Simulation summary

At the Boltzmann equation in r2SCAN, with Ga's mass set to 27 level, hexagonal SrGa₂O₄ (strontium gallium oxide) (space group P6₃) (temperature: 300, mass of: Ga, mass: 27.0) shows a wave-like tunneling fraction of the lattice thermal conductivity at 300 K from the Boltzmann transport equation in r2SCAN with the mass of one element altered of 57.76 %, a four-phonon scattering fraction for heat-carrying modes at 300 K from the Boltzmann transport equation with r2SCAN and an altered atomic mass for one element of 20.0 %, a mean free path Λ50 at which the normalized cumulative κ_lat reaches 0.5 (r²SCAN BTE, one element's mass modified, T = 300 K) of 2.0 nm, an a-axis lattice thermal conductivity κ_lat at 300 K with mass substitution on one element (r2SCAN, phonon BTE) of 1.06 W m⁻¹ K⁻¹, a κL along b at 300 K (r2SCAN, phonon BTE, modified mass for one element) of 1.06 W m⁻¹ K⁻¹ and a κph ∥ c (300 K, phonon BTE, DFT-r2SCAN, modified mass for one element) of 1.33 W m⁻¹ K⁻¹.
At the r²SCAN level, the (101̄7) facet of rhombohedral ScGaO₃ (scandium gallium oxide) (space group R3̄) shows a surface energy σ of 1.32 J m-2.
At the r²SCAN level, tetragonal GaAl₄Sb₅ (gallium aluminum antimonide) (space group I4̄) shows a volume per atom of 29.3 Å^3/atom.
According to r2SCAN's bands fitted to HSE06's (with spin-orbit coupling), Mg3SeS2 (space group P-3m1) (temperature: 900, bands: hse06, carriers: holes, doping: 19) has an energy gap Eg of the band structure used, at the HSE06+SOC level of 2.81 eV.
According to r2SCAN, with independent particles, Ta8Fe (space group I4/mmm) has an extinction coefficient k of the film at 193 nm of 3.15, a refractive index n of the film at 193 nm of 1.65 and a thickness for OD 3 at 193 nm of 34 nm.
At the r²SCAN level, the (001) facet of tetragonal Co-Pd compound Co₄Pd₃ (space group I4/mmm) shows a surface energy σ of 1.61 J m-2.
According to r2SCAN with the gap of HSE06, with independent particles, tetragonal Ag₂InAlSe₄ (silver indium aluminum selenide) (space group I4̄) has a maximum refractive index over all polarization directions at a wavelength of 1550 nm of 2.60.
At the r²SCAN level, YMoN2 (space group C2/m) shows a bulk modulus B of 240 GPa.
At the r2SCAN with independent particles and HSE06's gap, where absorption reaches 1 per μm level, Bi4Ti3O12 (space group Aea2) (remark: by direct transitions alone, 0.26 eV above the indirect gap) shows an E(α = 1 μm⁻¹) of 4.13 eV.
At the HSE level, orthorhombic La₂MgO₄ (lanthanum magnesium oxide) (space group Cmce) shows a valence-band Nv*K* at the HSE06 level of 1.3, a HSE06 hole effective mass along the lightest direction of 1.41 m_e, a largest eigenvalue of the HSE06 hole effective mass tensor of 7.58 m_e, a minimum same-k energy spacing between the topmost valence band and the next near the valence band maximum in HSE06 of 0.04 eV, an assured HSE06 complexity factor for holes of 1.2 and an assured hole DOS mass mdh calculated with the HSE06 hybrid functional of 2.33 m_e.
According to r2SCAN+rVV10, rhombohedral ScIn₃S₆ (scandium indium sulfide) (space group R3) has a density ρ of 4.43 g/cm³, an energy relative to the most stable decomposition products of 29 meV atom⁻¹ and a cohesive energy per atom of 4.17 eV/atom.
At the r²SCAN level, the (001) facet of tetragonal Sc-Ru-Al compound ScRu₂Al (space group P4/mmm) shows a surface energy σ of 2.24 J m-2.